Computed values

orthorhombic PbSnO3 (lead metastannate) [Pnma, No. 62], under 6 GPa pressure
functional: PBEsol
ΔH relative to Fd-3m: -152.8 meV/atom